First-principles data

When PdGeS in Pca21 is calculated with PET-MAD-S 1.6 (machine-learned potential), the G_Hill is 56.88 GPa, the VRH Young's modulus is 146.5 GPa, the Poisson's ratio (Voigt–Reuss–Hill average) is 0.288, the longitudinal sound speed in the polycrystalline material is 5.320 km/s, the S-wave velocity of the polycrystalline material is 2.905 km/s and the θD from elastic constants is 372.7 K.

We ran r²SCAN on Mn2SbBi in R-3m and found that its D(E) averaged from about 0.2 eV below to about 0.2 eV above EF is 0.280 states/eV per atom, its Fermi-surface average of vF is 9.034 10⁵ m/s, its spin polarisation near the Fermi level is 67.90 %, its G_Hill is 25.19 GPa, its VRH Young's modulus is 66.40 GPa and its elastic tensor component C11 is 93.67 GPa.